Calculated properties

r2SCAN gives MoAs2 (Cmc2_1) (+2% biaxial strain in the (001) plane) an electronic density of states near the Fermi level (within about 0.2 eV) of 0.190 states/eV per atom, a strain energy of 12.12 meV/atom and a mean in-plane stress σ_∥ (positive = tensile) of 5.653 GPa.
TASK gives Co2PdSi2 (P4/mbm) (-2.4% biaxial strain in the (100) plane) an electronic density of states near the Fermi level (within about 0.2 eV) of 0.462 states/eV per atom.
PBEsol+SOC gives YPo (Fm-3m) an electronic density of states near the Fermi level (within about 0.2 eV) of 0.658 states/eV per atom and an avg. Fermi velocity v_F of 6.928 10⁵ m/s.
TASK predicts that Ca2MgAg4Al3 (P-4m2) has an electronic density of states near the Fermi level (within about 0.2 eV) of 0.400 states/eV per atom.
MGGAC gives LuNi3Si2 (P6/mmm) (+1.5% biaxial strain in the (0001) plane) an electronic density of states near the Fermi level (within about 0.2 eV) of 0.587 states/eV per atom.
r2SCAN+rVV10 predicts that 1T-NbS2 (P-3m1) has an electronic density of states near the Fermi level (within about 0.2 eV) of 0.593 states/eV per atom and an avg. Fermi velocity v_F of 4.575 10⁵ m/s.
MVS predicts that LaIrFeB2 (I-4m2) (on the lattice of ScIrFeB2) has an electronic density of states near the Fermi level (within about 0.2 eV) of 0.636 states/eV per atom.
OFR2 gives TaCuSi (P6_3/mmc) (on the lattice of HfCuSi) an electronic density of states near the Fermi level (within about 0.2 eV) of 0.394 states/eV per atom.
r2SCAN predicts that La2Ag3Pd (Pmm2) (on the lattice of La2Ag3Ni) has an electronic density of states near the Fermi level (within about 0.2 eV) of 0.709 states/eV per atom.
r2SCAN+rVV10 predicts that ZrSi (Cmmm) (on the lattice of TaSi) has an electronic density of states near the Fermi level (within about 0.2 eV) of 0.451 states/eV per atom and an avg. Fermi velocity v_F of 5.002 10⁵ m/s.
PBEsol predicts that FeNi (R-3m) has an electronic density of states near the Fermi level (within about 0.2 eV) of 0.918 states/eV per atom, an avg. Fermi velocity v_F of 3.448 10⁵ m/s, a spin polarization near the Fermi level of -44.26 %, a largest on-site spin moment of 2.379 μB, a spin-orbit-induced magnetic anisotropy energy (positive for an easy axis) of 0.119 meV/atom and a magnetocrystalline anisotropy constant K (K > 0 for an easy axis) of 1.782 MJ/m³. As measured, Fe0.5Ni0.5 (alloy, Fm-3m) has an ordered moment of 2.6 μB (for Fe, neutron diffraction and magnetometry). As measured, FeNi (L1_0, P4/mmm) has a magnetic anisotropy constant of 1.3 MJ/m³ (uniaxial Ku, partially ordered, order parameter 0.4).
HSE06 gives Ti3IrPdIn3 (P-6) an electronic density of states near the Fermi level (within about 0.2 eV) of 0.386 states/eV per atom.
AM05 gives Fe3SnGe (R-3m) (spins 120° order) an electronic density of states near the Fermi level (within about 0.2 eV) of 1.451 states/eV per atom, a largest on-site spin moment of 1.546 μB and an energy relative to the FM-initialized state of 220.9 meV per Fe atom.
MS-PBEl predicts that PdHg6 (R-3m) (on the lattice of PdAu6) has an electronic density of states near the Fermi level (within about 0.2 eV) of 0.349 states/eV per atom.
r2SCAN gives CaMg (Pnma) an electronic density of states near the Fermi level (within about 0.2 eV) of 0.607 states/eV per atom.
HSE12 predicts that CaIrAl4Si2 (P4/mmm) (+3.6% shear strain between [100] and [001]) has an electronic density of states near the Fermi level (within about 0.2 eV) of 0.129 states/eV per atom.
PBEsol gives ReRuFeAl (F-43m) an electronic density of states near the Fermi level (within about 0.2 eV) of 0.953 states/eV per atom, an avg. Fermi velocity v_F of 2.134 10⁵ m/s, a spin polarization near the Fermi level of 69.56 %, a modulus of rigidity (Hill average) of 47.37 GPa, a Young's modulus (Voigt–Reuss–Hill average) of 134.0 GPa and an elastic stiffness constant C11 of 274.8 GPa.
v2-sregTM predicts that CoRh2Al2 (I4/mmm) has an electronic density of states near the Fermi level (within about 0.2 eV) of 1.211 states/eV per atom, a spin polarization near the Fermi level of -68.70 % and a largest on-site spin moment of 1.994 μB.
LDA gives Y2Ga2Ge2N (I4/mmm) (at 5 GPa) an electronic density of states near the Fermi level (within about 0.2 eV) of 0.412 states/eV per atom.
vdW-DF-C09 predicts that ScAu6Zn (P4/mmm) has an electronic density of states near the Fermi level (within about 0.2 eV) of 0.439 states/eV per atom.
LAK predicts that AgMnAuAsTe4 (I-4) has an electronic density of states near the Fermi level (within about 0.2 eV) of 0.172 states/eV per atom, a spin polarization near the Fermi level of 52.40 % and a largest on-site spin moment of 4.218 μB.
SCAN+rVV10 gives MnNiN2 (I-42d) an electronic density of states near the Fermi level (within about 0.2 eV) of 0.725 states/eV per atom.
PBEsol predicts that Au2CuSbS4 (I-42m) has an electronic density of states near the Fermi level (within about 0.2 eV) of 0.456 states/eV per atom.
v2-sregTM gives Co2ZrSi2 (I4/mmm) (+1.5% biaxial strain in the (100) plane) an electronic density of states near the Fermi level (within about 0.2 eV) of 0.474 states/eV per atom.
PBEsol predicts that Cu8Ga (I4/mmm) (+1% uniaxial strain along [001]) has an electronic density of states near the Fermi level (within about 0.2 eV) of 0.324 states/eV per atom, a strain energy of 0.244 meV/atom and a uniaxial stress (tension positive) of 0.740 GPa.
r2SCAN gives PtNi4Al5 (P4/m) an electronic density of states near the Fermi level (within about 0.2 eV) of 0.387 states/eV per atom.
WC gives Hf5Cr (Cmmm) an electronic density of states near the Fermi level (within about 0.2 eV) of 1.173 states/eV per atom.
LDA (VWN) predicts that Fe2ZnSi (P4/mmm) (+3% uniaxial strain along [001]) has an electronic density of states near the Fermi level (within about 0.2 eV) of 0.967 states/eV per atom, an avg. Fermi velocity v_F of 2.722 10⁵ m/s, a spin polarization near the Fermi level of -61.67 % and a largest on-site spin moment of 0.697 μB.
r2SCAN+SOC predicts that CaRhInSn (Cmc21) (at 2 GPa) has an electronic density of states near the Fermi level (within about 0.2 eV) of 0.434 states/eV per atom.
PBEsol predicts that Ru4Ni5Pt (Amm2) has an electronic density of states near the Fermi level (within about 0.2 eV) of 1.418 states/eV per atom.
HSE06 gives Hf2Ge (I4/mcm) (+0.8% biaxial strain in the (110) plane) (remark: doubtful) an electronic density of states near the Fermi level (within about 0.2 eV) of 0.353 states/eV per atom.
HSE12 predicts that PdHgIn4 (P4/mmm) has an electronic density of states near the Fermi level (within about 0.2 eV) of 0.279 states/eV per atom.